First-principles data

[r2SCAN+rVV10] Cl₈CsPa₂ in P1̄, triclinic: atomic volume = 31.7 Å^3/atom
[r2SCAN] Ca₂IrP₂ in C2/m, monoclinic: atomic volume = 20.8 Å^3/atom